Relaxed structures from a DFT study of the reaction SiH3* → SiH2* + H* (further dissociation; following SiH4 → SiH3* + H*; the grafted Si is bonded to three Ta of the surface) on bare Ta(110)

They can include metastable forms and reference structures, such as a clean host or a free molecule. Learned potentials proposed many of the starting structures, and made any amorphous part.

A slab (H4SiTa64), relaxed in r2SCAN+rVV10 with the first 32 atoms held:
69
Lattice="11.4097 0 0 -3.8032 10.7572 0 0 0 22.5" pbc="T T F"
Ta 0.951 1.345 6
Ta 3.803 1.345 6
Ta 6.656 1.345 6
Ta 9.508 1.345 6
Ta 0 4.034 6
Ta 2.852 4.034 6
Ta 5.705 4.034 6
Ta 8.557 4.034 6
Ta -0.951 6.723 6
Ta 1.902 6.723 6
Ta 4.754 6.723 6
Ta 7.606 6.723 6
Ta -1.902 9.412 6
Ta 0.951 9.412 6
Ta 3.803 9.412 6
Ta 6.656 9.412 6
Ta 0 0 8.329
Ta 2.852 0 8.329
Ta 5.705 0 8.329
Ta 8.557 0 8.329
Ta -0.951 2.689 8.329
Ta 1.902 2.689 8.329
Ta 4.754 2.689 8.329
Ta 7.606 2.689 8.329
Ta -1.902 5.379 8.329
Ta 0.951 5.379 8.329
Ta 3.803 5.379 8.329
Ta 6.656 5.379 8.329
Ta -2.852 8.068 8.329
Ta 0 8.068 8.329
Ta 2.852 8.068 8.329
Ta 5.705 8.068 8.329
Ta 3.802 1.334 10.638
Ta 6.662 1.336 10.649
Ta 0.948 1.354 10.637
Ta 9.508 1.351 10.637
Ta 0.006 4.042 10.637
Ta 2.848 4.018 10.625
Ta 8.566 4.033 10.644
Ta -0.961 6.721 10.637
Ta -1.91 9.422 10.64
Ta 6.663 9.432 10.625
Ta 5.709 4.028 10.653
Ta 1.896 6.715 10.662
Ta 4.75 6.718 10.679
Ta 7.603 6.727 10.658
Ta 0.943 9.416 10.659
Ta 3.805 9.406 10.681
Ta 2.803 0.039 12.895
Ta 5.681 0.019 12.903
Ta 8.533 0.033 12.868
Ta 4.762 2.626 12.892
Ta -0.931 2.704 12.875
Ta 1.907 2.701 12.886
Ta 7.64 2.672 12.895
Ta 3.846 5.272 12.89
Ta -1.88 5.37 12.884
Ta 0.954 5.406 12.928
Ta 6.687 5.358 12.903
Ta -0.085 8.096 12.871
Ta 8.54 8.089 12.896
Ta 7.588 10.755 12.885
Ta 5.784 8.083 12.952
Ta 2.743 8.029 13.077
H 1.227 7.141 14.009
Si 4.367 6.959 14.83
H 5.626 7.99 14.884
H 3.158 8.11 14.938
H 4.383 6.641 16.281

A slab (H4SiTa64), relaxed in r2SCAN+rVV10 with the first 32 atoms held:
69
Lattice="11.4097 0 0 -3.8032 10.7572 0 0 0 22.5" pbc="T T F"
Ta 0.951 1.345 6
Ta 3.803 1.345 6
Ta 6.656 1.345 6
Ta 9.508 1.345 6
Ta 0 4.034 6
Ta 2.852 4.034 6
Ta 5.705 4.034 6
Ta 8.557 4.034 6
Ta -0.951 6.723 6
Ta 1.902 6.723 6
Ta 4.754 6.723 6
Ta 7.606 6.723 6
Ta -1.902 9.412 6
Ta 0.951 9.412 6
Ta 3.803 9.412 6
Ta 6.656 9.412 6
Ta 0 0 8.329
Ta 2.852 0 8.329
Ta 5.705 0 8.329
Ta 8.557 0 8.329
Ta -0.951 2.689 8.329
Ta 1.902 2.689 8.329
Ta 4.754 2.689 8.329
Ta 7.606 2.689 8.329
Ta -1.902 5.379 8.329
Ta 0.951 5.379 8.329
Ta 3.803 5.379 8.329
Ta 6.656 5.379 8.329
Ta -2.852 8.068 8.329
Ta 0 8.068 8.329
Ta 2.852 8.068 8.329
Ta 5.705 8.068 8.329
Ta 0.947 1.352 10.633
Ta 9.518 1.353 10.638
Ta 0.002 4.041 10.638
Ta 2.848 4.026 10.643
Ta 8.562 4.036 10.635
Ta -0.952 6.733 10.642
Ta 1.903 6.713 10.638
Ta 7.608 6.723 10.643
Ta -1.914 9.414 10.641
Ta 0.929 9.406 10.641
Ta 3.795 1.348 10.66
Ta 6.659 1.341 10.67
Ta 5.711 4.028 10.652
Ta 4.754 6.725 10.656
Ta 3.796 9.406 10.666
Ta 6.651 9.414 10.651
Ta -0.004 0.013 12.881
Ta 2.771 0.027 12.909
Ta -0.948 2.681 12.878
Ta 1.86 2.715 12.888
Ta 4.721 2.71 12.918
Ta 7.591 2.718 12.867
Ta 3.845 5.316 12.881
Ta -1.9 5.38 12.878
Ta 0.976 5.4 12.916
Ta 6.704 5.368 12.892
Ta 2.853 7.979 12.944
Ta -0.034 8.116 12.891
Ta 5.705 8.054 12.903
Ta 8.556 8.059 12.891
Ta 5.55 0.031 12.98
Ta 4.823 10.728 12.959
H 1.334 7.106 13.97
Si 3.272 9.763 14.836
H 8.354 0.012 14.882
H 5.893 0.178 14.865
H 3.252 9.494 16.297

A slab (H4SiTa64), relaxed in r2SCAN+rVV10 with the first 32 atoms held:
69
Lattice="11.4097 0 0 -3.8032 10.7572 0 0 0 22.5" pbc="T T F"
Ta 0.951 1.345 6
Ta 3.803 1.345 6
Ta 6.656 1.345 6
Ta 9.508 1.345 6
Ta 0 4.034 6
Ta 2.852 4.034 6
Ta 5.705 4.034 6
Ta 8.557 4.034 6
Ta -0.951 6.723 6
Ta 1.902 6.723 6
Ta 4.754 6.723 6
Ta 7.606 6.723 6
Ta -1.902 9.412 6
Ta 0.951 9.412 6
Ta 3.803 9.412 6
Ta 6.656 9.412 6
Ta 0 0 8.329
Ta 2.852 0 8.329
Ta 5.705 0 8.329
Ta 8.557 0 8.329
Ta -0.951 2.689 8.329
Ta 1.902 2.689 8.329
Ta 4.754 2.689 8.329
Ta 7.606 2.689 8.329
Ta -1.902 5.379 8.329
Ta 0.951 5.379 8.329
Ta 3.803 5.379 8.329
Ta 6.656 5.379 8.329
Ta -2.852 8.068 8.329
Ta 0 8.068 8.329
Ta 2.852 8.068 8.329
Ta 5.705 8.068 8.329
Ta 0.946 1.345 10.637
Ta 6.651 1.337 10.642
Ta 9.505 1.338 10.637
Ta 3.804 1.354 10.635
Ta 0.003 4.02 10.632
Ta 5.71 4.032 10.647
Ta 8.56 4.028 10.643
Ta 0.946 9.438 10.633
Ta 3.803 9.414 10.64
Ta 6.66 9.418 10.631
Ta 2.858 4.032 10.652
Ta -0.954 6.719 10.671
Ta 1.9 6.731 10.674
Ta 4.755 6.72 10.655
Ta 7.61 6.726 10.657
Ta -1.91 9.421 10.663
Ta 8.554 0.002 12.881
Ta 11.368 0.01 12.884
Ta 2.81 0.083 12.902
Ta 7.61 2.648 12.887
Ta -0.928 2.703 12.88
Ta 1.917 2.684 12.882
Ta 4.783 2.675 12.881
Ta 6.728 5.329 12.883
Ta 3.84 5.397 12.937
Ta 9.488 5.397 12.88
Ta 2.861 8.059 12.928
Ta 5.718 8.068 12.906
Ta 8.491 8.091 12.925
Ta 1.862 10.753 12.906
Ta 0.982 5.288 12.962
Ta -0.098 8.225 12.963
H 4.273 7.113 13.966
Si 1.284 7.095 14.833
H -0.215 7.809 14.843
H 0.769 5.547 14.874
H 1.56 7.196 16.289

A slab (H4SiTa64), relaxed in r2SCAN+rVV10 with the first 32 atoms held:
69
Lattice="11.4097 0 0 -3.8032 10.7572 0 0 0 22.5" pbc="T T F"
Ta 0.951 1.345 6
Ta 3.803 1.345 6
Ta 6.656 1.345 6
Ta 9.508 1.345 6
Ta 0 4.034 6
Ta 2.852 4.034 6
Ta 5.705 4.034 6
Ta 8.557 4.034 6
Ta -0.951 6.723 6
Ta 1.902 6.723 6
Ta 4.754 6.723 6
Ta 7.606 6.723 6
Ta -1.902 9.412 6
Ta 0.951 9.412 6
Ta 3.803 9.412 6
Ta 6.656 9.412 6
Ta 0 0 8.329
Ta 2.852 0 8.329
Ta 5.705 0 8.329
Ta 8.557 0 8.329
Ta -0.951 2.689 8.329
Ta 1.902 2.689 8.329
Ta 4.754 2.689 8.329
Ta 7.606 2.689 8.329
Ta -1.902 5.379 8.329
Ta 0.951 5.379 8.329
Ta 3.803 5.379 8.329
Ta 6.656 5.379 8.329
Ta -2.852 8.068 8.329
Ta 0 8.068 8.329
Ta 2.852 8.068 8.329
Ta 5.705 8.068 8.329
Ta 9.515 1.345 10.638
Ta 0.947 1.351 10.64
Ta 6.671 1.356 10.625
Ta 0.006 4.042 10.637
Ta 2.854 4.023 10.637
Ta 5.719 4.028 10.638
Ta 8.568 4.034 10.637
Ta -0.963 6.715 10.627
Ta 7.598 6.718 10.639
Ta 6.646 9.415 10.648
Ta 3.808 1.344 10.657
Ta 1.897 6.714 10.663
Ta 4.761 6.717 10.659
Ta -1.908 9.414 10.653
Ta 0.947 9.407 10.679
Ta 3.798 9.412 10.683
Ta 2.826 0.022 12.904
Ta 11.382 0.026 12.891
Ta -0.941 2.713 12.876
Ta 1.885 2.704 12.879
Ta 4.781 2.681 12.897
Ta 7.61 2.668 12.883
Ta 3.861 5.306 12.868
Ta 6.713 5.341 12.894
Ta -1.891 5.388 12.885
Ta 0.978 5.39 12.929
Ta -0.112 8.078 12.893
Ta 5.732 8.053 12.902
Ta 8.498 8.051 12.891
Ta 4.797 10.741 12.873
Ta 5.687 0.082 12.95
Ta 2.855 7.947 13.075
H 2.524 6.223 14.009
Si 1.32 9.132 14.831
H 2.805 8.367 14.935
H 1.892 10.655 14.882
H 1.006 9.04 16.28

A slab (H4SiTa64), relaxed in r2SCAN+rVV10 with the first 32 atoms held:
69
Lattice="11.4097 0 0 -3.8032 10.7572 0 0 0 22.5" pbc="T T F"
Ta 0.951 1.345 6
Ta 3.803 1.345 6
Ta 6.656 1.345 6
Ta 9.508 1.345 6
Ta 0 4.034 6
Ta 2.852 4.034 6
Ta 5.705 4.034 6
Ta 8.557 4.034 6
Ta -0.951 6.723 6
Ta 1.902 6.723 6
Ta 4.754 6.723 6
Ta 7.606 6.723 6
Ta -1.902 9.412 6
Ta 0.951 9.412 6
Ta 3.803 9.412 6
Ta 6.656 9.412 6
Ta 0 0 8.329
Ta 2.852 0 8.329
Ta 5.705 0 8.329
Ta 8.557 0 8.329
Ta -0.951 2.689 8.329
Ta 1.902 2.689 8.329
Ta 4.754 2.689 8.329
Ta 7.606 2.689 8.329
Ta -1.902 5.379 8.329
Ta 0.951 5.379 8.329
Ta 3.803 5.379 8.329
Ta 6.656 5.379 8.329
Ta -2.852 8.068 8.329
Ta 0 8.068 8.329
Ta 2.852 8.068 8.329
Ta 5.705 8.068 8.329
Ta 3.796 1.347 10.648
Ta 6.664 1.343 10.632
Ta 9.511 1.344 10.64
Ta 0.005 4.032 10.638
Ta 5.72 4.035 10.62
Ta 8.559 4.032 10.624
Ta -0.967 6.716 10.622
Ta 4.764 6.718 10.636
Ta 0.95 1.356 10.654
Ta 2.865 4.034 10.657
Ta 1.901 6.724 10.661
Ta 7.602 6.723 10.651
Ta -1.91 9.426 10.669
Ta 0.948 9.414 10.677
Ta 3.8 9.399 10.659
Ta 6.648 9.418 10.653
Ta -0.01 0.056 12.894
Ta 5.758 0.087 12.921
Ta 1.872 2.708 12.897
Ta 4.755 2.711 12.884
Ta 7.634 2.709 12.881
Ta 10.45 2.692 12.875
Ta 6.686 5.346 12.892
Ta 1.016 5.363 12.926
Ta 3.883 5.371 12.883
Ta 9.501 5.376 12.907
Ta -0.159 7.94 12.921
Ta 5.698 8.034 12.89
Ta 8.45 8.126 12.884
Ta 4.779 10.738 12.883
Ta 2.916 0.014 12.986
Ta 2.805 8.056 12.99
H 4.349 1.085 13.967
H -0.448 6.256 13.986
H 2.501 6.282 13.965
Si 0.998 9.283 14.678
H 0.967 9.379 16.168

A slab (H4SiTa64), relaxed in r2SCAN+rVV10 with the first 32 atoms held:
69
Lattice="11.4097 0 0 -3.8032 10.7572 0 0 0 22.5" pbc="T T F"
Ta 0.951 1.345 6
Ta 3.803 1.345 6
Ta 6.656 1.345 6
Ta 9.508 1.345 6
Ta 0 4.034 6
Ta 2.852 4.034 6
Ta 5.705 4.034 6
Ta 8.557 4.034 6
Ta -0.951 6.723 6
Ta 1.902 6.723 6
Ta 4.754 6.723 6
Ta 7.606 6.723 6
Ta -1.902 9.412 6
Ta 0.951 9.412 6
Ta 3.803 9.412 6
Ta 6.656 9.412 6
Ta 0 0 8.329
Ta 2.852 0 8.329
Ta 5.705 0 8.329
Ta 8.557 0 8.329
Ta -0.951 2.689 8.329
Ta 1.902 2.689 8.329
Ta 4.754 2.689 8.329
Ta 7.606 2.689 8.329
Ta -1.902 5.379 8.329
Ta 0.951 5.379 8.329
Ta 3.803 5.379 8.329
Ta 6.656 5.379 8.329
Ta -2.852 8.068 8.329
Ta 0 8.068 8.329
Ta 2.852 8.068 8.329
Ta 5.705 8.068 8.329
Ta 9.517 1.34 10.64
Ta 0.944 1.355 10.647
Ta 6.672 1.358 10.62
Ta 0.004 4.04 10.632
Ta 5.713 4.03 10.648
Ta 8.562 4.032 10.634
Ta -0.968 6.714 10.611
Ta 4.762 6.718 10.642
Ta 7.604 6.723 10.637
Ta 3.801 1.349 10.658
Ta 2.853 4.032 10.651
Ta 1.901 6.732 10.669
Ta -1.915 9.422 10.65
Ta 0.94 9.415 10.667
Ta 3.796 9.398 10.679
Ta 6.653 9.41 10.651
Ta 0 0.033 12.902
Ta 2.857 0.017 12.948
Ta 5.801 0.144 12.925
Ta -0.942 2.718 12.866
Ta 1.851 2.7 12.899
Ta 4.706 2.721 12.892
Ta 7.619 2.68 12.92
Ta -1.899 5.379 12.88
Ta 0.984 5.374 12.92
Ta 3.872 5.378 12.865
Ta 6.711 5.356 12.892
Ta -0.131 8.006 12.886
Ta 5.718 8.014 12.893
Ta 8.501 8.089 12.884
Ta 4.819 10.71 12.88
Ta 2.782 8.062 13.023
H 7.28 0.986 13.985
H 2.534 6.276 13.968
H 1.182 7.88 14.329
Si 0.819 9.588 14.7
H 0.842 9.417 16.18

A slab (H4SiTa64), relaxed in r2SCAN+rVV10 with the first 32 atoms held:
69
Lattice="11.4097 0 0 -3.8032 10.7572 0 0 0 22.5" pbc="T T F"
Ta 0.951 1.345 6
Ta 3.803 1.345 6
Ta 6.656 1.345 6
Ta 9.508 1.345 6
Ta 0 4.034 6
Ta 2.852 4.034 6
Ta 5.705 4.034 6
Ta 8.557 4.034 6
Ta -0.951 6.723 6
Ta 1.902 6.723 6
Ta 4.754 6.723 6
Ta 7.606 6.723 6
Ta -1.902 9.412 6
Ta 0.951 9.412 6
Ta 3.803 9.412 6
Ta 6.656 9.412 6
Ta 0 0 8.329
Ta 2.852 0 8.329
Ta 5.705 0 8.329
Ta 8.557 0 8.329
Ta -0.951 2.689 8.329
Ta 1.902 2.689 8.329
Ta 4.754 2.689 8.329
Ta 7.606 2.689 8.329
Ta -1.902 5.379 8.329
Ta 0.951 5.379 8.329
Ta 3.803 5.379 8.329
Ta 6.656 5.379 8.329
Ta -2.852 8.068 8.329
Ta 0 8.068 8.329
Ta 2.852 8.068 8.329
Ta 5.705 8.068 8.329
Ta 6.664 1.348 10.622
Ta 9.514 1.347 10.63
Ta 0.944 1.359 10.645
Ta 0.009 4.039 10.641
Ta 2.858 4.037 10.649
Ta 5.712 4.026 10.643
Ta 8.565 4.028 10.634
Ta -0.961 6.709 10.601
Ta 4.763 6.719 10.645
Ta 7.605 6.717 10.641
Ta 3.795 1.358 10.651
Ta 1.905 6.732 10.673
Ta -1.919 9.421 10.655
Ta 0.943 9.416 10.682
Ta 3.797 9.394 10.665
Ta 6.65 9.416 10.656
Ta 2.82 0.042 12.937
Ta 11.388 0.047 12.899
Ta 5.77 0.101 12.919
Ta -0.953 2.7 12.872
Ta 1.866 2.719 12.896
Ta 4.74 2.706 12.904
Ta 7.625 2.686 12.883
Ta 6.708 5.334 12.893
Ta -1.875 5.382 12.879
Ta 1.007 5.377 12.93
Ta 3.876 5.374 12.873
Ta -0.141 7.974 12.884
Ta 5.741 8.008 12.879
Ta 8.496 8.091 12.888
Ta 4.787 10.72 12.889
Ta 2.802 8.097 13.05
H 2.551 6.289 13.979
H 3.353 9.848 13.966
H 1.137 7.919 14.358
Si 0.658 9.602 14.697
H 0.831 9.457 16.169

A slab (H4SiTa64), relaxed in r2SCAN+rVV10 with the first 32 atoms held:
69
Lattice="11.4097 0 0 -3.8032 10.7572 0 0 0 22.5" pbc="T T F"
Ta 0.951 1.345 6
Ta 3.803 1.345 6
Ta 6.656 1.345 6
Ta 9.508 1.345 6
Ta 0 4.034 6
Ta 2.852 4.034 6
Ta 5.705 4.034 6
Ta 8.557 4.034 6
Ta -0.951 6.723 6
Ta 1.902 6.723 6
Ta 4.754 6.723 6
Ta 7.606 6.723 6
Ta -1.902 9.412 6
Ta 0.951 9.412 6
Ta 3.803 9.412 6
Ta 6.656 9.412 6
Ta 0 0 8.329
Ta 2.852 0 8.329
Ta 5.705 0 8.329
Ta 8.557 0 8.329
Ta -0.951 2.689 8.329
Ta 1.902 2.689 8.329
Ta 4.754 2.689 8.329
Ta 7.606 2.689 8.329
Ta -1.902 5.379 8.329
Ta 0.951 5.379 8.329
Ta 3.803 5.379 8.329
Ta 6.656 5.379 8.329
Ta -2.852 8.068 8.329
Ta 0 8.068 8.329
Ta 2.852 8.068 8.329
Ta 5.705 8.068 8.329
Ta 0.954 1.346 10.64
Ta 9.52 1.357 10.602
Ta -0.004 4.032 10.629
Ta 2.856 4.031 10.641
Ta 8.55 4.035 10.628
Ta -0.959 6.73 10.643
Ta 1.898 6.727 10.645
Ta 7.607 6.719 10.649
Ta -1.909 9.418 10.65
Ta 6.655 9.402 10.646
Ta 3.796 1.349 10.658
Ta 6.648 1.345 10.657
Ta 5.707 4.029 10.651
Ta 4.767 6.718 10.653
Ta 0.946 9.421 10.67
Ta 3.804 9.408 10.67
Ta 2.836 0.051 12.931
Ta 8.674 0.127 12.869
Ta 1.858 2.732 12.864
Ta 4.73 2.67 12.936
Ta 7.584 2.713 12.886
Ta 10.438 2.697 12.882
Ta 3.847 5.334 12.903
Ta 6.712 5.344 12.891
Ta -1.902 5.378 12.88
Ta 0.91 5.384 12.899
Ta 8.541 8.05 12.892
Ta -0.085 8.108 12.883
Ta -3.767 10.733 12.874
Ta 2.794 7.953 12.984
Ta 5.662 8.098 12.971
Ta 1.928 10.742 12.972
H 4.314 6.986 13.916
H 4.316 0.971 13.995
H 2.354 6.228 13.96
Si 3.725 9.595 14.684
H 3.797 9.527 16.174
